crystal, symmetry, system, method, remark, area-specific tunnel resistance at V = 0 [log₁₀ of Ω cm²]
brizziite (NaSbO3), -, -, "Kwant, on bands from HSE06 with spin-orbit coupling", "or more, for an indirect gap, without phonons", 5
Sr2AlSbO6, I4/m, "donors: 5, acceptors: 5, bias: 0.3", "Kwant, on bands from HSE06 with spin-orbit coupling", or more, 5
Sr2SbH, P4/nmm, -, "Kwant, on bands from HSE06 with spin-orbit coupling", "or more, for an indirect gap, without phonons", 5